Compound; Symmetry; System; Method; Remark; Result
tetragonal La2MnAgAs2O2; P-4m2; 300 K; DFT-r2SCAN; "metallic, and in good metals electrons carry most of the heat; the lattice part leaves out scattering by electrons, so may be too high"; "lattice thermal conductivity κL in the a direction 4.1 W/m-K; κL,b 4.1 W/m-K; lattice thermal conductivity along [001] 1.4 W/m-K"
Cs2NiP2S6; P21/c; at 300 K; r²SCAN+rVV10; -; "median mean free path of heat carriers 14 nm; median speed of heat-carrying phonons 1.7 km/s; median phonon lifetime (heat-carrying modes) 8.3 ps"
PbSbO2Cl; Cmcm; electrons; r²SCAN + SOC; -; "thermoelectric power (TEP) at 900 K with doping of 1e+18 per cubic centimetre -513 uV/K; thermoelectric power (TEP) at 900 K with doping of 1e+19 per cubic centimetre -317 uV/K; thermoelectric power (TEP) at 900 K with doping of 1e+20 per cubic centimetre -143 uV/K"
sillenite Bi12GeO20; -; mobile holes (h⁺); HSE06 + SOC; -; "thermoelectric power (TEP) at 600 K with doping of 1e+18 per cubic centimetre 710 uV/K; thermoelectric power (TEP) at 600 K with doping of 1e+19 per cubic centimetre 512 uV/K; thermoelectric power (TEP) at 600 K with doping of 1e+20 per cubic centimetre 316 uV/K; thermoelectric power (TEP) at 600 K with doping of 1e+21 per cubic centimetre 141 uV/K"